Simulation summary

BLYP gives a (11-20)-oriented Al2 N1 P1 surface (space group P3m1) (thickness t = 7.0 Å) a valence band maximum below the vacuum level of 4.96 eV.